Calculated properties

## CaLa2Co6 (space group I41/amd)
GGA-PBE results
ρ$_{calc}$: 7.66 g cm⁻³
energy relative to the most stable decomposition products: 80 meV atom⁻¹
cohesive energy E$_{c}$: 4.48 eV atom⁻¹
DOS at the Fermi level: 1.31 per eV per atom

## Mn2PdAs (space group P21/m)
r²SCAN results
ρ$_{calc}$: 7.58 g cm⁻³
energy relative to the most stable decomposition products: 56 meV atom⁻¹
cohesive energy E$_{c}$: 3.80 eV atom⁻¹
DOS at the Fermi level: 0.27 per eV per atom

## Cs3Pr2Te5 (space group Pmm2)
GGA-PBE results
ρ$_{calc}$: 4.84 g cm⁻³
energy relative to the most stable decomposition products: 22 meV atom⁻¹

## Co$_{3}$Li$_{3}$Te$_{2}$O$_{12}$ (space group P$\bar{1}$)
r2SCAN+U results
ρ$_{calc}$: 5.50 g cm⁻³
energy relative to the most stable decomposition products: 25 meV atom⁻¹

## RhAsS (space group P2$_{1}$3)
r2SCAN+rVV10 results
ρ$_{calc}$: 7.18 g cm⁻³
energy relative to the most stable decomposition products: 7 meV atom⁻¹
cohesive energy E$_{c}$: 4.75 eV atom⁻¹
observed: RhAsS (pyrite-type derivative): density 7.22 g/cm³ (298 K, X-ray density)

## Hg$_{6}$UTh (space group P4/mmm)
GGA-PBE results
ρ$_{calc}$: 13.46 g cm⁻³
energy relative to the most stable decomposition products: 132 meV atom⁻¹
cohesive energy E$_{c}$: 1.70 eV atom⁻¹
DOS at the Fermi level: 1.17 per eV per atom

## K$_{4}$RbAs$_{2}$ (space group R$\bar{3}$m)
r2SCAN+rVV10 results
ρ$_{calc}$: 2.59 g cm⁻³
energy relative to the most stable decomposition products: 14 meV atom⁻¹
cohesive energy E$_{c}$: 1.99 eV atom⁻¹

## V$_{3}$K$_{2}$Cs$_{2}$F$_{10}$ (space group C2/m)
r2SCAN+U results
ρ$_{calc}$: 3.89 g cm⁻³
energy relative to the most stable decomposition products: 42 meV atom⁻¹